crystal	symmetry	functional	difference between the lowest direct and fundamental band gaps (E_dir − E_g) in DD-r2SCANH [eV]
BaZnTe2O7	Ama2	DD-r2SCANH with spin-orbit coupling	0.01
Ag2GaSe2I	Cc	DD-r2SCANH with spin-orbit coupling	0.00